Computed values

[AsCl$_{2}$(OH)]⁰(aq), three-coordinate pyramidal, singlet | B3LYP-D4/C-PCM with no outer waters | shortest bond length from As to Cl 2.237 Å | longest bond length from As to Cl 2.271 Å | bond length from As to hydroxide 1.794 Å